Relaxed structures from a DFT study of Mo on Al's site near the interface of amorphous Al2O3 on amorphous InGaZnO4

They can include metastable forms and reference structures, such as a clean host or a free molecule. Learned potentials proposed many of the starting structures, and made any amorphous part.

A periodic cell (Al103Ga40In40MoO316Zn40, charge +3), relaxed in HSE06:
540
Lattice="11 11 0 -11 11 0 0 0 25.6374" pbc="T T T"
O 7.58 9.148 0.01
O 0.288 20.869 0.137
Ga -2.657 3.89 0.171
O -3.439 9.451 0.205
O 0.207 9.898 0.17
Ga -2.635 14.696 0.283
In 2.557 3.899 0.447
In 2.612 14.878 0.5
O 5.858 7.084 0.607
O -5.328 7.169 0.6
Zn -4.091 11.202 0.68
Zn 3.691 11.368 0.655
Zn -7.442 11.522 0.679
In -1.533 19.974 0.929
O -2.04 5.381 1.08
O 3.818 5.426 1.121
In -7.423 7.481 1.057
In 3.384 7.512 1.091
In -1.63 9.046 1.054
O 5.764 14.2 1.128
Ga -5.363 16.107 1.096
O -2.014 16.279 1.073
Ga 5.665 16.276 1.052
O 1.384 18.679 1.093
In -0.072 6.107 1.183
O 1.26 7.741 1.16
Zn 8.017 12.176 1.243
O -5.268 14.151 1.161
In -0.016 17.066 1.151
O 3.817 16.364 1.303
O -1.847 2.771 1.516
Zn 0.073 2.839 1.645
O 3.202 9.676 1.585
O -7.677 9.78 1.563
O -7.989 13.194 1.645
O -1.895 13.63 1.611
Zn 0.006 13.831 1.629
O 0.339 0.903 1.67
O 0.407 11.889 1.734
O 3.178 13.122 1.69
Zn -9.549 9.616 1.777
Zn 1.342 9.74 1.821
O 0.936 4.452 2.179
O 8.785 10.578 2.155
O 0.952 15.408 2.171
O -5.258 11.246 2.302
O -2.256 10.569 2.448
Ga 5.472 12.967 2.41
O -1.412 7.526 2.537
O 5.391 11.15 2.458
O -1.379 18.515 2.467
Ga -5.25 13.053 2.58
O -4.65 5.564 2.838
O -4.68 16.481 2.827
Zn -2.617 5.817 2.939
Zn -2.585 16.767 2.923
O 4.251 7.614 3.023
Ga 10.325 11.207 3.027
O -6.733 7.676 3.069
Ga -0.695 11.281 3.079
O 7.267 12.735 3.099
Ga -8.212 12.998 3.449
O 0.355 20.679 3.426
Zn -2.233 2.85 3.508
O 0.314 9.703 3.497
In -6.773 9.846 3.459
In 4.117 9.816 3.508
Ga 2.783 12.955 3.477
Zn -2.185 13.824 3.512
O 1.034 17.671 3.649
O 1.01 6.67 3.69
O -3.868 13.004 3.783
Ga -0.301 7.944 3.948
O -6.449 13.619 3.895
O 4.579 13.625 3.912
Zn 4.984 15.635 3.938
Ga -0.283 18.926 3.9
Ga 1.308 4.83 3.977
In 7.156 10.832 4.012
Zn -6.03 15.62 4.024
Ga 1.35 15.836 3.957
In -3.661 10.874 4.132
O -8.163 11.308 4.092
O -1.756 4.513 4.221
O 2.765 11.306 4.2
O -1.722 15.514 4.249
Zn 2.852 18.08 4.247
O -0.983 1.41 4.35
Zn 2.837 7.05 4.259
In -5.022 7.303 4.296
In 5.943 7.266 4.272
O 1.547 2.958 4.369
O -5.019 9.362 4.413
O 1.594 13.983 4.379
O 5.894 9.302 4.504
O -0.928 12.438 4.477
O 3.172 5.12 4.552
O 3.2 16.15 4.564
O -3.157 17.834 4.913
O -3.144 6.866 5.014
Zn -9.45 10.153 5.016
O -8.092 8.798 5.104
O 2.886 8.764 5.109
Zn 1.488 10.104 5.062
O 8.65 10.046 5.288
O 6.214 15.119 5.434
O -2.293 10.055 5.504
Ga -5.37 13.365 5.535
O -4.856 15.152 5.534
Ga 5.535 13.418 5.572
Zn 0.082 2.985 5.721
O -0.398 8.115 5.742
Zn 0.071 13.983 5.684
O -0.443 19.114 5.682
O 6.571 11.957 5.775
O 0.836 4.918 5.895
O -4.486 11.845 5.93
O 0.824 15.939 5.872
In -2.781 15.957 5.944
In -2.774 4.955 5.954
O -5.986 6.831 6.136
O 4.988 6.782 6.104
In 9.638 11.539 6.319
In 2.746 4.053 6.416
In 2.723 15.076 6.412
In -2.433 19.214 6.437
In -1.279 11.542 6.476
In -2.384 8.206 6.562
O -6.94 13.321 6.598
O 4.022 13.311 6.614
Zn 0.257 6.555 6.735
O -10.275 10.753 6.676
Zn 0.224 17.572 6.707
O -1.449 2.613 6.842
O 0.787 10.747 6.761
In -7.182 8.309 6.916
In 3.852 8.294 6.903
O -1.347 13.606 7.002
Zn 2.616 11.94 7.122
Zn -8.335 11.951 7.141
O 1.414 2.563 7.232
O 4.145 10.4 7.241
O 1.417 13.576 7.212
O -6.912 10.406 7.285
O -1.675 17.324 7.313
Zn -5.391 5.462 7.441
O -1.631 6.29 7.351
Zn -5.391 16.388 7.396
In 6.333 10.837 7.542
O 1.706 7.705 7.62
O 1.669 18.731 7.598
O 7.015 8.825 7.701
In -4.653 10.805 7.671
O -3.636 4.464 7.789
O -3.968 8.804 7.814
O -3.606 15.437 7.783
Ga 0.776 20.355 7.91
O 3.967 4.492 8.023
Ga 0.796 9.313 7.953
O 8.402 11.413 8.038
O 3.984 15.497 7.99
O -2.585 11.415 8.15
In 8.066 13.561 8.436
In -2.942 13.556 8.501
O -4.944 12.88 8.639
O 6.055 12.874 8.564
Ga -6.61 13.716 8.575
Ga 4.382 13.72 8.565
O -0.885 9.058 8.679
O -0.899 20.091 8.655
In 0.271 3.046 8.911
In 0.219 14.034 8.863
Zn -2.47 5.523 9
O -6.846 8.338 9.011
O 4.182 8.336 8.991
Zn -2.476 16.533 8.983
Ga 3.885 10.237 9.137
O -7.702 12.185 9.133
O 3.312 12.162 9.103
Ga -7.151 10.235 9.177
O -5.111 6.137 9.322
O 5.901 6.134 9.271
O -9.063 9.799 9.341
O 1.979 9.782 9.353
O -0.05 1.12 9.591
O -1.576 3.779 9.568
Zn 2.261 7.614 9.583
In 6.288 8.166 9.58
O -0.043 12.105 9.593
O -1.598 14.802 9.619
Zn 2.233 18.616 9.567
In -4.741 8.161 9.658
O 5.71 10.373 9.711
O -5.335 10.385 9.772
In 9.354 10.898 9.875
O 1.723 3.916 10.049
In -1.64 10.91 9.975
O 1.689 14.909 10.01
Ga -1.027 18.916 10.14
O -2.672 7.048 10.233
Ga -1.015 7.897 10.173
Zn -9.357 11.509 10.199
Zn 1.663 11.508 10.176
O -2.694 18.079 10.197
Ga 4.704 5.305 10.377
O 0.502 6.94 10.426
O -6.456 14.441 10.384
O 4.523 14.436 10.364
Ga 4.687 16.299 10.415
O 0.473 17.934 10.383
Zn 6.149 12.2 10.49
O 8.093 12.484 10.512
Zn -4.878 12.233 10.551
O -2.925 12.486 10.585
O 3.223 6.445 10.782
O 3.202 17.452 10.778
Ga 2.907 3.014 11.216
Ga 2.875 14.027 11.19
O -1.242 9.375 11.326
O -1.262 20.393 11.288
In 1.264 5.364 11.626
In 1.232 16.355 11.587
In -1.837 2.822 11.7
O 2.189 12.431 11.741
In -1.842 13.84 11.721
O -8.818 12.428 11.759
O -7.631 9.383 11.883
O 3.374 9.364 11.879
Zn -3.459 17.276 11.949
O 5.451 5.947 12.033
Zn -3.462 6.263 11.968
Ga -6.788 7.535 12.005
Ga 4.23 7.531 12.003
O -5.118 8.501 11.96
O 5.884 8.507 11.953
O -5.567 5.947 12.058
O -0.105 3.779 12.171
O 5.295 12.207 12.197
O -0.069 14.709 12.172
O -5.733 12.227 12.253
O -2.893 4.503 12.394
Zn -6.017 10.344 12.443
Zn 4.988 10.338 12.413
O -2.863 15.535 12.419
O 2.876 4.26 12.531
O 2.868 15.278 12.5
O -0.846 1.161 12.813
O -0.859 12.149 12.826
Ga 0.974 1.281 13.124
Ga -1.197 8.909 13.111
Ga 0.961 12.313 13.092
Ga -1.207 19.921 13.068
O -2.701 7.746 13.217
O -2.706 18.748 13.197
Zn 4.39 4.899 13.442
Ga -8.722 9.124 13.367
Ga 2.278 9.112 13.351
O 0.544 19.263 13.428
O 3.265 7.358 13.544
O 0.559 8.243 13.455
Zn 4.359 15.904 13.471
O 3.264 18.366 13.542
O 0.719 5.551 13.743
Ga 6.689 8.444 13.743
Ga -5.04 13.044 13.71
Ga 5.957 13.034 13.66
O 0.636 16.579 13.657
Ga -4.308 8.439 13.767
O -3.188 13.208 13.813
O 7.807 13.192 13.781
Al -0.005 3.985 13.922
O 1.514 10.762 13.921
Al 0.004 14.988 13.921
O -9.496 10.749 13.974
O -5.105 14.845 14.036
O 5.878 14.825 14.029
Al -3.245 4.064 14.068
O -4.741 10.19 14.087
O 6.243 10.186 14.083
Al -3.232 15.076 14.081
O 0.984 2.606 14.37
O 1.019 13.622 14.358
O -1.474 9.931 14.588
O 9.486 9.93 14.552
Al 0.676 17.958 14.648
Al 0.701 6.959 14.698
In -1.688 12.054 14.803
In 9.31 12.056 14.779
O -1.526 3.865 14.853
O -1.515 14.891 14.869
O -3.515 5.584 15.05
O -7.904 9.23 15.141
O 3.083 9.23 15.15
O -3.529 16.58 15.08
O -5.223 7.622 15.245
O 5.745 7.628 15.225
Al 3.674 7.516 15.338
O 4.144 5.701 15.361
Al -7.349 7.513 15.352
O -5.66 12.451 15.389
O 5.337 12.462 15.351
O 4.159 16.712 15.369
O -0.766 7.224 15.608
Al 1.919 10.455 15.642
O -0.784 18.207 15.585
Al -9.072 10.417 15.718
Al -4.796 10.933 15.688
Al 6.19 10.946 15.668
O 3.081 3.371 15.835
O 2.007 6.769 15.85
O 3.092 14.411 15.848
O 1.987 17.759 15.764
Al -5.14 5.735 15.854
Al -5.162 16.689 15.86
Al -1.134 8.962 16.029
Al -1.161 19.949 15.98
Al 1.392 2.512 16.127
Al 2.504 5.016 16.093
Al -2.335 6.49 16.061
Al 1.416 13.538 16.117
Al 2.503 16.059 16.136
Al -2.33 17.468 16.069
O -3.153 11.308 16.234
O 7.837 11.306 16.218
O -8.774 11.991 16.336
O 2.248 11.992 16.328
O 0.704 4.237 16.398
O 8.221 8.23 16.363
O -2.759 8.254 16.382
O 0.479 9.673 16.423
O -0.461 12.879 16.431
Al -6.396 13.743 16.434
Al 4.647 13.8 16.378
O 0.721 15.266 16.393
O 0.424 20.651 16.425
O -0.508 1.852 16.46
Al -1.162 3.574 16.682
Al -1.145 14.574 16.691
O -5.446 9.758 16.817
O 5.548 9.777 16.824
O -5.254 15.099 16.799
O 5.781 15.138 16.788
Al 6.536 8.228 16.901
Al -4.436 8.246 16.956
O -2.045 5.156 17.215
O 8.087 13.823 17.24
O -2.089 16.134 17.247
O -7.022 7.68 17.296
O 3.997 7.673 17.329
O -2.915 13.8 17.284
O -4.287 6.421 17.385
O -4.378 17.432 17.392
Al -3.685 4.351 17.634
Al -3.727 15.3 17.649
O -8.295 10.148 17.71
Al 7.974 12.167 17.745
Al -6.806 9.327 17.845
O 2.792 10.196 17.811
Al -3.063 12.136 17.795
O 2.612 5.146 17.862
Al 4.223 9.306 17.872
O -6.701 12.908 17.943
O 4.359 12.956 17.888
O 2.615 16.231 17.899
O 1.524 2.516 18.127
Al 1.016 9.606 18.129
Al 2.698 12.079 18.144
O 1.567 13.544 18.113
Al 0.95 20.568 18.141
Al 2.688 6.835 18.215
Al -8.37 12.031 18.177
Al 2.762 17.9 18.348
Al 1.1 4.291 18.439
O -0.714 3.476 18.536
O -0.689 14.486 18.528
Al 1.147 15.326 18.495
O 1.444 7.977 18.6
O 6.541 11.582 18.635
O 1.378 18.934 18.582
Al -0.131 1.764 18.727
O -4.174 8.529 18.731
O 6.783 8.562 18.682
O -0.726 9.066 18.672
O -4.48 11.527 18.661
Al -0.077 12.794 18.707
O -0.801 20.078 18.701
O 0.133 5.76 18.784
O -1.627 11.789 18.767
O -10.154 11.187 18.881
O 0.906 11.211 18.897
O 9.276 11.744 18.856
O 0.118 16.753 18.854
Al -1.504 5.053 19.225
Al -3.716 6.821 19.173
Al -1.507 16.052 19.198
Al -3.796 17.83 19.158
O -3.481 4.775 19.343
Al -0.208 7.407 19.317
O -3.658 15.821 19.345
O -2.062 17.816 19.349
Al -0.296 18.42 19.301
Al 5.181 12.597 19.435
O -1.978 6.851 19.452
Al -5.867 12.474 19.476
O -6.417 9.345 19.623
Al 6.45 10.087 19.641
Al -1.468 10.294 19.694
O 4.679 9.309 19.785
Al -4.574 9.978 19.81
Al 9.402 10.214 19.769
O 3.406 6.605 19.857
O -7.63 11.838 19.897
O 3.482 11.963 19.874
O 3.488 17.782 19.957
O 1.757 4.263 20.327
O -5.015 6.421 20.323
O 1.85 15.276 20.308
O -4.995 13.791 20.438
O 6.039 13.843 20.417
O 0.398 1.874 20.506
O 5.995 6.609 20.5
O -2.956 10.213 20.546
O 0.454 12.915 20.506
Al 4.58 7.655 20.613
Al -6.118 7.778 20.734
O 7.881 9.841 20.651
O -8.991 9.731 20.834
Al -10.088 11.162 20.753
Al 1 11.234 20.767
Al -4.815 15.613 20.771
Al 6.183 15.675 20.774
O -1.135 4.712 20.94
O 2.213 9.882 20.858
O -5.385 11.346 20.896
O 5.705 11.346 20.905
O -1.224 15.678 20.919
Al 2.974 5.32 20.964
O 0.513 7.268 21.029
Al -7.273 10.399 20.951
Al 3.889 10.628 20.969
Al 2.967 16.474 21.001
O 0.106 18.432 21.026
O -0.459 10.286 21.114
O 10.338 10.417 21.197
O -4.757 8.795 21.449
Al 1.276 2.979 21.458
Al 1.354 14.025 21.455
O 4.465 4.567 21.603
O 4.393 15.577 21.573
Al 1.697 8.432 21.746
Al -4.374 12.65 21.782
Al 6.667 12.801 21.814
Al 0.107 16.725 21.787
Al 1.676 19.138 21.754
Al 0.174 5.653 21.857
O 3.543 8.061 22.016
O -7.359 8.33 21.976
Al -3.383 9.627 22.15
O 1.875 17.275 22.136
O -2.719 13.33 22.228
O 8.338 13.483 22.178
O -3.774 4.925 22.273
O -3.805 15.799 22.279
Al -2.097 4.251 22.366
Al 7.755 9.82 22.416
O -8.297 13.434 22.434
Al -2.087 15.159 22.374
O 2.254 5.914 22.479
O 2.742 13.437 22.47
O -9.977 11.429 22.561
O 1.055 11.451 22.581
O 0.476 14.965 22.628
O 0.481 3.961 22.659
O -7.117 10.934 22.739
O 3.948 10.926 22.758
Al -0.382 10.265 22.914
Al -6.839 14.307 22.856
Al 4.161 14.414 22.891
O -1.133 5.99 23.039
O -1.909 9.078 22.982
O -3.956 11.118 23.036
Al -0.324 21.224 22.957
O 6.267 9.176 23.087
O 7.286 11.433 23.059
O -5.372 13.364 23.103
O 5.684 13.552 23.09
O -1.178 16.871 23.062
O -1.828 20.086 23.14
O 0.79 8.869 23.264
Al -8.502 11.846 23.295
Al 2.542 11.851 23.347
O 0.818 19.813 23.261
Al 3.427 6.927 23.397
O -5.971 6.463 23.506
Al -6.841 7.931 23.599
Al -4.432 5.777 23.68
Al -1.728 7.459 23.736
Al -5.628 10.837 23.705
Al -4.413 16.632 23.691
Al -1.663 18.393 23.72
O 5.112 6.579 23.784
Al 5.411 10.712 23.777
Al -2.34 12.67 23.843
Al 8.608 12.657 23.763
O -3.391 18.038 24.041
O -1.662 3.634 24.168
O -3.421 7.172 24.154
O -5.624 9.134 24.215
O -1.007 11.536 24.156
O 9.996 11.57 24.195
O -1.666 14.504 24.189
Al 0.105 3.917 24.342
Al 0.128 14.889 24.318
O -6.934 14.49 24.615
O 4.044 14.504 24.647
O 2.644 7.699 24.732
O 2.861 19.013 24.751
Mo 6.271 8.206 24.949
Al 0.946 8.344 25.02
O 4.923 9.325 25.029
O -8.83 11.543 24.954
O 2.184 11.495 24.997
Al -5.286 13.607 24.994
Al 5.692 13.619 24.991
Al 1.088 19.33 24.978
O -4.311 4.671 25.098
O 5.162 11.882 25.088
O -4.326 15.541 25.104
O 0.982 5.13 25.233
O -0.776 7.642 25.211
Al -4.454 8.208 25.171
O -5.808 11.802 25.199
O -3.499 12.952 25.184
O 7.563 13.084 25.183
O 1.021 16.082 25.221
O -0.695 18.566 25.191
O 0.631 2.569 25.329
O 0.603 13.533 25.34
Al 0.452 0.735 25.453
Al 0.464 11.717 25.475
